First-principles data

| Crystal | Symmetry | Method | Result |
|---|---|---|---|
| Pb₂Sn₄SeTe₅ | P3m1, no. 156 | DFT-r2SCAN | formation energy -0.37 eV/atom |
| Ga₄Sr₃ | Immm, no. 71 | DFT-PBEsol | elastic Debye temperature 243.5 K |